First-principles data

r²SCAN run on tetragonal Y2TiNbGe2 (space group P-4m2), Nb_Y^0, 24-atom cell, μi = μi(pure element) finished: formation energy = 1.4 eV
HISS run on monoclinic CaAuInGa (space group C2/m), (100)-oriented surface, film thickness 15.6 Å (remark: doubtful: it includes the strain energy of another functional's geometry) finished: surface energy = 0.8 J/m²